Computed values

Q: What does r²SCAN+D3(BJ) give for Nb₂SO₃ (space group Pm) (remark: doubtful: the cell and its end members may not have kept one structure)?
A: The energy relative to the composition-weighted average of NbO₂ and NbS₂ in their R3m forms is 19.45 meV/atom.